DFT results

compound	symmetry	system	functional	remark	result
CaPdPb (11-20)	P-62m, no. 189	2 Pd (out of 3 Pd) termination above Ca	DFT-r2SCAN	-	E_vac − E_F 3.60 eV
HgCd7Te8 (110)	F-43m, no. 216	half a layer of Cd4Te4 termination above HgCd3Te4, from the bulk band edges	DFT-HSE06	-	conduction band minimum below the vacuum level 4.56 eV
ZrS3	P21/m, no. 11	sulfur vacancy, 2e site at (0.03, 0.25, 0.83), most favorable growth conditions for the defect	r2SCAN+rVV10 with HSE06 band edges	-	energy of formation for net charge 0 with the electron chemical potential at the VBM 0.24 eV
NiO	Fm-3m	-	r2SCAN+U	-	Ni–O nearest-neighbor distance 2.09 Å
ZnO	-	nitrogen substitutional on oxygen	PBE0	the host may rearrange around N_O(+3)	(3+/0) CTL above the VBM 0.86 eV
Y2IrPtIn4	Amm2	(010) surface, ending in Y2IrPtIn4 over Y2IrPtIn4	DFT-r2SCAN	-	mean of the two principal surface stresses (tension positive) 1.7 N/m
hexagonal Ga2S3	P61	(10-10) surface, ending in Ga over Ga3S6, from the bulk band edges	DFT-r2SCAN	-	conduction band minimum below the vacuum level 3.76 eV
InPS4	I-4	F on S's site	r2SCAN with HSE06 band edges	-	(1+/1−) CTL above the VBM 2.06 eV; (1+/1−) CTL below the CBM 1.43 eV
PbVO3Cl (100)	Pnma, no. 62	Pb termination above O	r2SCAN+rVV10	-	surface relaxation Δz of the outer Pb atoms (relative to the slab center, outward positive) -0.18 Å
Ba7SrPd3 (110)	Cm, no. 8	BaSr termination above 2 Ba	r2SCAN+rVV10	-	E_vac − E_F 2.49 eV
TiP2 (100)	Pnma, no. 62	P termination above P and Ti	DFT-r2SCAN	-	mean of the two principal surface stresses (tension positive) 2.1 N/m
MgHgCd2S4	I-42m, no. 121	nitrogen substitutional on sulfur	DFT-HSE06	-	(3+/2+) CTL above the VBM 0.13 eV; (3+/2+) CTL below the CBM 2.08 eV; (2+/1+) CTL above the VBM 0.47 eV; (2+/1+) CTL below the CBM 1.75 eV; (1+/1−) CTL above the VBM 0.93 eV; (1+/1−) CTL below the CBM 1.29 eV
diamond cubic Si	Fd-3m	C on Si's site next to S on Si's site	DFT-HSE06	shallow levels aren't counted	q_max (most positive stable charge) 1 e; q_min (most negative stable charge) 0 e
Zr2Pd3Cu (100)	P4mm, no. 99	ZrPdCu termination above ZrPd2	DFT-r2SCAN	-	E_vac − E_F 3.79 eV
ZrCu4Ag	F-43m, no. 216	isolated Ru solute atom	DFT-r2SCAN	it replaces Ag; with a chemical potential of -0.14 eV for the replaced atom	solution energy E_sol (elemental solute reference) -0.50 eV
MgO	Fm-3m	interstitial Pt	r2SCAN with HSE06 band edges	further charges may be stable	0–0 transition energy for electron capture starting from charge state +1 3.76 eV; E_rel (e⁻ capture at q = +1) 1.42 eV; average vibrational quantum for electron capture by a centre of charge +1 65 meV; HR factor S, lower limit (e⁻ capture, charge state +1) 21.9; classical energy barrier to non-radiative electron capture by the defect in charge state +1 0.96 eV; free-to-bound emission peak (radiative electron capture, initial q = +1) 2.33 eV
NdRh2Ge2 (101)	I4/mmm, no. 139	Rh termination above Ge	DFT-r2SCAN	-	E_vac − E_F 4.80 eV
ordered zinc-blende InGaAs2	P-4m2, no. 115	diffusion of arsenic-site antimony via arsenic vacancies, q=+1	DFT-HSE06	-	E_m (3D) 2.67 eV; energy at the top of the highest solute-atom jump 2.52 eV
Ca2LaIr	Cmcm, no. 63	-	r2SCAN+rVV10	-	N(E_F) with SOC 0.49 per eV per atom; cohesive energy including spin-orbit coupling 4.23 eV per atom
Zr4C2BiP	P-6m2	neutral C vacancy, C-rich	DFT-r2SCAN	-	ΔE_f 2.79 eV
Sc0.5Ti0.5Te	P63/mmc, no. 194	randomly mixed alloy	r2SCAN+rVV10	-	atomic volume 24.2 Å3/atom
1T-HfS2	P-3m1	Nb on Hf's site	DFT-HSE06	-	(1+/0) CTL above the VBM 0.96 eV; (1+/0) CTL below the CBM 0.92 eV; (0/1−) CTL above the VBM 1.44 eV; (0/1−) CTL below the CBM 0.44 eV
Ba4N2F	R-3m, no. 166	-	r2SCAN+rVV10	-	atomic volume 27.6 Å3/atom
YbMo2Al4	I4/mmm	(100) surface, ending in 2 Al over YbMo2	DFT-r2SCAN	-	mean of the two principal surface stresses (tension positive) 3.3 N/m